Simulation summary

Compound & Symmetry & Functional & Result \\
\hline
Rh2Ag(01-14) & P-3m1, trigonal & r²SCAN & surface formation energy 1.8 J m-2 \\
Ca4YTe5 & I4/mmm & r2SCAN+rVV10 & calculated band gap 0.0 eV \\